MgZnO2 (Pmc21) with Ge on 6.25% of the Mg sites (1.3×10²¹ cm⁻³), ordered alloy, periodic array of neutral dopants, at the undoped r2SCAN lattice, no spin-orbit coupling | r2SCAN (remark: not checked against measurements; the valence band edge is ill-defined) | calculated mean energy of the Ge s in-gap level relative to the valence band maximum: 1.43 eV | calculated germanium s gap-level bottom, from the VBM: 1.25 eV | calculated top of the in-gap Ge s band above the valence band maximum: 1.46 eV | filling of the Ge s level in the gap: 100 % | share on Ge of the Ge s level in the gap: 29 %